Computed values

* ordered In0.8Ga0.2P0.8As0.2 (space group I-4m2, No. 119), (100) surface, 4.1 Å thick: hybrid DFT (HSE06) electron affinity 3.6 eV